tetragonal Cd4NiPd2 in I4/mmm was studied in SOGGA, where its DOS within ~0.4 eV of EF equals 0.379 states/eV per atom.